Calculated properties

Compound	Space group	measured	Method	Remark	Result
tetragonal YNiCuGe<sub>2</sub>	I-4m2, No. 119	-	r²SCAN	metallic, and in good metals electrons carry most of the heat	Wiedemann–Franz estimate of κ<sub>e</sub> at T = 300 K 58 W m-1 K-1; ratio of bulk to shear moduli (K/G) 2.11; longitudinal wave velocity 5.21 km/s; sound velocity v<sub>T</sub> (shear mode) 2.81 km/s; v<sub>m</sub> 3.14 km/s; θ<sub>D</sub> 369 K; κ<sub>L</sub>,min 0.94 W m-1 K-1
orthorhombic Rh<sub>2</sub>B	Pnma, No. 62	-	r²SCAN	metallic, and in good metals electrons carry most of the heat	Wiedemann–Franz estimate of κ<sub>e</sub> at T = 300 K 12 W m-1 K-1; ratio of bulk to shear moduli (K/G) 4.00; longitudinal wave velocity 5.40 km/s; sound velocity v<sub>T</sub> (shear mode) 2.34 km/s; v<sub>m</sub> 2.64 km/s; θ<sub>D</sub> 349 K; κ<sub>L</sub>,min 1.1 W m-1 K-1
Sc3RhAl3Si2	P-62m	-	r²SCAN	metallic, and in good metals electrons carry most of the heat	Wiedemann–Franz estimate of κ<sub>e</sub> at T = 300 K 18 W m-1 K-1; ratio of bulk to shear moduli (K/G) 1.35; longitudinal wave velocity 7.59 km/s; sound velocity v<sub>T</sub> (shear mode) 4.63 km/s; v<sub>m</sub> 5.12 km/s; θ<sub>D</sub> 593 K; κ<sub>L</sub>,min 1.4 W m-1 K-1
Sr2PdIn3	Cm	-	r²SCAN	metallic, and in good metals electrons carry most of the heat	Wiedemann–Franz estimate of κ<sub>e</sub> at T = 300 K 24 W m-1 K-1; ratio of bulk to shear moduli (K/G) 2.15; longitudinal wave velocity 3.45 km/s; sound velocity v<sub>T</sub> (shear mode) 1.85 km/s; v<sub>m</sub> 2.07 km/s; θ<sub>D</sub> 203 K; κ<sub>L</sub>,min 0.43 W m-1 K-1
monoclinic Ca<sub>2</sub>AuGa<sub>3</sub>	Cm, No. 8	-	r²SCAN	metallic, and in good metals electrons carry most of the heat	Wiedemann–Franz estimate of κ<sub>e</sub> at T = 300 K 23 W m-1 K-1; ratio of bulk to shear moduli (K/G) 1.68; longitudinal wave velocity 4.22 km/s; sound velocity v<sub>T</sub> (shear mode) 2.43 km/s; v<sub>m</sub> 2.70 km/s; θ<sub>D</sub> 291 K; κ<sub>L</sub>,min 0.66 W m-1 K-1
orthorhombic Sc<sub>2</sub>Ir<sub>3</sub>Al	Cmmm, No. 65	-	r²SCAN	metallic, and in good metals electrons carry most of the heat	Wiedemann–Franz estimate of κ<sub>e</sub> at T = 300 K 150 W m-1 K-1; ratio of bulk to shear moduli (K/G) 1.97; longitudinal wave velocity 5.19 km/s; sound velocity v<sub>T</sub> (shear mode) 2.86 km/s; v<sub>m</sub> 3.18 km/s; θ<sub>D</sub> 380 K; κ<sub>L</sub>,min 0.98 W m-1 K-1
hexagonal SmMgPd	P-62m, No. 189	-	r²SCAN	metallic, and in good metals electrons carry most of the heat	Wiedemann–Franz estimate of κ<sub>e</sub> at T = 300 K 12 W m-1 K-1; ratio of bulk to shear moduli (K/G) 3.52; longitudinal wave velocity 3.78 km/s; sound velocity v<sub>T</sub> (shear mode) 1.71 km/s; v<sub>m</sub> 1.93 km/s; θ<sub>D</sub> 204 K; κ<sub>L</sub>,min 0.51 W m-1 K-1
NaCl-type CdTe	-	CdTe (phase not stated): Debye temperature 158 K (bulk value); CdTe (zincblende, F-43m): longitudinal speed of sound 3.35 km/s, transverse speed of sound 1.7 km/s (300 K)	r2SCAN+rVV10	metallic, and in good metals electrons carry most of the heat	κ<sub>e</sub> at 300 K (Wiedemann–Franz, PBEsol+SOC) 7.7 W m-1 K-1; ratio of bulk to shear moduli (K/G) 2.46; longitudinal wave velocity 3.50 km/s; sound velocity v<sub>T</sub> (shear mode) 1.79 km/s; v<sub>m</sub> 2.01 km/s; θ<sub>D</sub> 198 K; κ<sub>L</sub>,min 0.43 W m-1 K-1
orthorhombic Sc<sub>3</sub>NiIr<sub>2</sub>	Cmmm, No. 65	-	r²SCAN	metallic, and in good metals electrons carry most of the heat	Wiedemann–Franz estimate of κ<sub>e</sub> at T = 300 K 110 W m-1 K-1; ratio of bulk to shear moduli (K/G) 2.96; longitudinal wave velocity 4.80 km/s; sound velocity v<sub>T</sub> (shear mode) 2.31 km/s; v<sub>m</sub> 2.60 km/s; θ<sub>D</sub> 305 K; κ<sub>L</sub>,min 0.81 W m-1 K-1
rhombohedral AgAu<sub>2</sub>Zn<sub>4</sub>	R-3m, No. 166	-	r²SCAN	metallic, and in good metals electrons carry most of the heat	Wiedemann–Franz estimate of κ<sub>e</sub> at T = 300 K 76 W m-1 K-1; ratio of bulk to shear moduli (K/G) 4.58; longitudinal wave velocity 3.57 km/s; sound velocity v<sub>T</sub> (shear mode) 1.47 km/s; v<sub>m</sub> 1.66 km/s; θ<sub>D</sub> 194 K; κ<sub>L</sub>,min 0.56 W m-1 K-1
rhombohedral Y<sub>2</sub>Ga<sub>2</sub>Se	R-3m, No. 166	-	r²SCAN	metallic, and in good metals electrons carry most of the heat	Wiedemann–Franz estimate of κ<sub>e</sub> at T = 300 K 23 W m-1 K-1; ratio of bulk to shear moduli (K/G) 1.36; longitudinal wave velocity 5.09 km/s; sound velocity v<sub>T</sub> (shear mode) 3.10 km/s; v<sub>m</sub> 3.42 km/s; θ<sub>D</sub> 362 K; κ<sub>L</sub>,min 0.79 W m-1 K-1
monoclinic Sr<sub>2</sub>In<sub>3</sub>Al	Cm, No. 8	-	r²SCAN	metallic, and in good metals electrons carry most of the heat	Wiedemann–Franz estimate of κ<sub>e</sub> at T = 300 K 18 W m-1 K-1; ratio of bulk to shear moduli (K/G) 1.55; longitudinal wave velocity 3.82 km/s; sound velocity v<sub>T</sub> (shear mode) 2.25 km/s; v<sub>m</sub> 2.50 km/s; θ<sub>D</sub> 243 K; κ<sub>L</sub>,min 0.50 W m-1 K-1
hexagonal SrLa<sub>2</sub>Ga<sub>6</sub>	P6/mmm, No. 191	-	r²SCAN	metallic, and in good metals electrons carry most of the heat	Wiedemann–Franz estimate of κ<sub>e</sub> at T = 300 K 8.4 W m-1 K-1; ratio of bulk to shear moduli (K/G) 1.27; longitudinal wave velocity 4.71 km/s; sound velocity v<sub>T</sub> (shear mode) 2.92 km/s; v<sub>m</sub> 3.22 km/s; θ<sub>D</sub> 330 K; κ<sub>L</sub>,min 0.70 W m-1 K-1
NbO-type MoN	-	-	r²SCAN	metallic, and in good metals electrons carry most of the heat	Wiedemann–Franz estimate of κ<sub>e</sub> at T = 300 K 29 W m-1 K-1; ratio of bulk to shear moduli (K/G) 1.61; longitudinal wave velocity 8.74 km/s; sound velocity v<sub>T</sub> (shear mode) 5.10 km/s; v<sub>m</sub> 5.66 km/s; θ<sub>D</sub> 747 K; κ<sub>L</sub>,min 2.1 W m-1 K-1
ScZrAl4	F-43m	-	r²SCAN	metallic, and in good metals electrons carry most of the heat	Wiedemann–Franz estimate of κ<sub>e</sub> at T = 300 K 44 W m-1 K-1; ratio of bulk to shear moduli (K/G) 1.14; longitudinal wave velocity 7.87 km/s; sound velocity v<sub>T</sub> (shear mode) 5.00 km/s; v<sub>m</sub> 5.50 km/s; θ<sub>D</sub> 628 K; κ<sub>L</sub>,min 1.5 W m-1 K-1
ZrRu3C	Pm-3m	-	r²SCAN	metallic, and in good metals electrons carry most of the heat	Wiedemann–Franz estimate of κ<sub>e</sub> at T = 300 K 64 W m-1 K-1; ratio of bulk to shear moduli (K/G) 1.66; longitudinal wave velocity 7.07 km/s; sound velocity v<sub>T</sub> (shear mode) 4.09 km/s; v<sub>m</sub> 4.54 km/s; θ<sub>D</sub> 567 K; κ<sub>L</sub>,min 1.5 W m-1 K-1
hexagonal Ba<sub>3</sub>Ga<sub>2</sub>Al<sub>3</sub>	P6<sub>3</sub>/mmc, No. 194	-	r²SCAN	metallic, and in good metals electrons carry most of the heat	Wiedemann–Franz estimate of κ<sub>e</sub> at T = 300 K 7.7 W m-1 K-1; ratio of bulk to shear moduli (K/G) 1.65; longitudinal wave velocity 3.87 km/s; sound velocity v<sub>T</sub> (shear mode) 2.24 km/s; v<sub>m</sub> 2.48 km/s; θ<sub>D</sub> 243 K; κ<sub>L</sub>,min 0.50 W m-1 K-1
tetragonal ScFe<sub>4</sub>Al<sub>8</sub>	I4/mmm, No. 139	-	r²SCAN	metallic, and in good metals electrons carry most of the heat	electronic contribution to the thermal conductivity (WF law, PBEsol, 300 K) 35 W m-1 K-1; ratio of bulk to shear moduli (K/G) 1.36; longitudinal wave velocity 7.46 km/s; sound velocity v<sub>T</sub> (shear mode) 4.54 km/s; v<sub>m</sub> 5.02 km/s; θ<sub>D</sub> 618 K; κ<sub>L</sub>,min 1.6 W m-1 K-1
cubic MgIr<sub>2</sub>Ga	Fm-3m, No. 225	-	r²SCAN	metallic, and in good metals electrons carry most of the heat	Wiedemann–Franz estimate of κ<sub>e</sub> at T = 300 K 260 W m-1 K-1; ratio of bulk to shear moduli (K/G) 1.91; longitudinal wave velocity 5.01 km/s; sound velocity v<sub>T</sub> (shear mode) 2.78 km/s; v<sub>m</sub> 3.10 km/s; θ<sub>D</sub> 382 K; κ<sub>L</sub>,min 1.0 W m-1 K-1
tetragonal ThIr<sub>2</sub>Ge<sub>2</sub>	P4/nmm, No. 129	-	r²SCAN	metallic, and in good metals electrons carry most of the heat	Wiedemann–Franz estimate of κ<sub>e</sub> at T = 300 K 11 W m-1 K-1; longitudinal wave velocity 4.52 km/s; sound velocity v<sub>T</sub> (shear mode) 2.25 km/s; v<sub>m</sub> 2.52 km/s; θ<sub>D</sub> 285 K; κ<sub>L</sub>,min 0.72 W m-1 K-1
rhombohedral Hf<sub>2</sub>MoAl<sub>3</sub>	R-3m, No. 166	-	r²SCAN	metallic, and in good metals electrons carry most of the heat	Wiedemann–Franz estimate of κ<sub>e</sub> at T = 300 K 21 W m-1 K-1; ratio of bulk to shear moduli (K/G) 1.47; longitudinal wave velocity 5.76 km/s; sound velocity v<sub>T</sub> (shear mode) 3.44 km/s; v<sub>m</sub> 3.80 km/s; θ<sub>D</sub> 437 K; κ<sub>L</sub>,min 1.0 W m-1 K-1
CoB	Cmcm	CoB (Pnma): Debye temperature 696 K (calorimetric, low-temperature specific heat)	r²SCAN	metallic, and in good metals electrons carry most of the heat	Wiedemann–Franz estimate of κ<sub>e</sub> at T = 300 K 53 W m-1 K-1; ratio of bulk to shear moduli (K/G) 1.84; longitudinal wave velocity 8.27 km/s; sound velocity v<sub>T</sub> (shear mode) 4.64 km/s; v<sub>m</sub> 5.16 km/s; θ<sub>D</sub> 780 K; κ<sub>L</sub>,min 2.5 W m-1 K-1
ZrCuGa	P-6m2	-	r²SCAN	metallic, and in good metals electrons carry most of the heat	Wiedemann–Franz estimate of κ<sub>e</sub> at T = 300 K 24 W m-1 K-1; ratio of bulk to shear moduli (K/G) 1.55; longitudinal wave velocity 5.70 km/s; sound velocity v<sub>T</sub> (shear mode) 3.36 km/s; v<sub>m</sub> 3.72 km/s; θ<sub>D</sub> 435 K; κ<sub>L</sub>,min 1.1 W m-1 K-1
YNiAl5	P4/mmm	-	r²SCAN	metallic, and in good metals electrons carry most of the heat	Wiedemann–Franz estimate of κ<sub>e</sub> at T = 300 K 66 W m-1 K-1; ratio of bulk to shear moduli (K/G) 1.33; longitudinal wave velocity 7.06 km/s; sound velocity v<sub>T</sub> (shear mode) 4.33 km/s; v<sub>m</sub> 4.78 km/s; θ<sub>D</sub> 551 K; κ<sub>L</sub>,min 1.3 W m-1 K-1
tetragonal Sc<sub>3</sub>Ru<sub>2</sub>Ga	P4/mmm, No. 123	-	r²SCAN	metallic, and in good metals electrons carry most of the heat	Wiedemann–Franz estimate of κ<sub>e</sub> at T = 300 K 70 W m-1 K-1; ratio of bulk to shear moduli (K/G) 2.05; longitudinal wave velocity 5.57 km/s; sound velocity v<sub>T</sub> (shear mode) 3.03 km/s; v<sub>m</sub> 3.38 km/s; θ<sub>D</sub> 390 K; κ<sub>L</sub>,min 0.97 W m-1 K-1
Zr2Cu2GeSiP2	P-4m2	-	r²SCAN	metallic, and in good metals electrons carry most of the heat	Wiedemann–Franz estimate of κ<sub>e</sub> at T = 300 K 45 W m-1 K-1; ratio of bulk to shear moduli (K/G) 1.52; longitudinal wave velocity 6.48 km/s; sound velocity v<sub>T</sub> (shear mode) 3.83 km/s; v<sub>m</sub> 4.25 km/s; θ<sub>D</sub> 508 K; κ<sub>L</sub>,min 1.3 W m-1 K-1
trigonal Sc<sub>3</sub>P<sub>2</sub>S	P-3m1, No. 164	-	r²SCAN	metallic, and in good metals electrons carry most of the heat	Wiedemann–Franz estimate of κ<sub>e</sub> at T = 300 K 48 W m-1 K-1; ratio of bulk to shear moduli (K/G) 1.40; longitudinal wave velocity 7.60 km/s; sound velocity v<sub>T</sub> (shear mode) 4.59 km/s; v<sub>m</sub> 5.08 km/s; θ<sub>D</sub> 572 K; κ<sub>L</sub>,min 1.3 W m-1 K-1
Sr2RhZn	R3m	-	r2SCAN+rVV10	metallic, and in good metals electrons carry most of the heat	electronic thermal conductivity at 300 K from the Wiedemann–Franz law (r2SCAN) 44 W m-1 K-1; ratio of bulk to shear moduli (K/G) 2.62; longitudinal wave velocity 3.07 km/s; sound velocity v<sub>T</sub> (shear mode) 1.54 km/s; v<sub>m</sub> 1.73 km/s; θ<sub>D</sub> 162 K; κ<sub>L</sub>,min 0.34 W m-1 K-1
orthorhombic Ti<sub>3</sub>GaB<sub>4</sub>	Pmmm, No. 47	-	r²SCAN	metallic, and in good metals electrons carry most of the heat	Wiedemann–Franz estimate of κ<sub>e</sub> at T = 300 K 28 W m-1 K-1; ratio of bulk to shear moduli (K/G) 1.16; longitudinal wave velocity 9.19 km/s; sound velocity v<sub>T</sub> (shear mode) 5.82 km/s; v<sub>m</sub> 6.40 km/s; θ<sub>D</sub> 880 K; κ<sub>L</sub>,min 2.5 W m-1 K-1
tetragonal ZrPdIn<sub>5</sub>	P4/mmm, No. 123	-	r²SCAN	metallic, and in good metals electrons carry most of the heat	Wiedemann–Franz estimate of κ<sub>e</sub> at T = 300 K 19 W m-1 K-1; ratio of bulk to shear moduli (K/G) 3.25; longitudinal wave velocity 3.78 km/s; sound velocity v<sub>T</sub> (shear mode) 1.77 km/s; v<sub>m</sub> 1.99 km/s; θ<sub>D</sub> 211 K; κ<sub>L</sub>,min 0.52 W m-1 K-1
orthorhombic WRuIr<sub>2</sub>	Cmcm, No. 63	-	r²SCAN	metallic, and in good metals electrons carry most of the heat	electronic contribution to the thermal conductivity (WF law, PBEsol, 300 K) 65 W m-1 K-1; ratio of bulk to shear moduli (K/G) 1.66; longitudinal wave velocity 5.86 km/s; sound velocity v<sub>T</sub> (shear mode) 3.39 km/s; v<sub>m</sub> 3.76 km/s; θ<sub>D</sub> 462 K; κ<sub>L</sub>,min 1.2 W m-1 K-1
Ca3PtAl3Ge2	P-62m	-	r²SCAN	metallic, and in good metals electrons carry most of the heat	Wiedemann–Franz estimate of κ<sub>e</sub> at T = 300 K 24 W m-1 K-1; ratio of bulk to shear moduli (K/G) 1.35; longitudinal wave velocity 5.53 km/s; sound velocity v<sub>T</sub> (shear mode) 3.37 km/s; v<sub>m</sub> 3.72 km/s; θ<sub>D</sub> 407 K; κ<sub>L</sub>,min 0.92 W m-1 K-1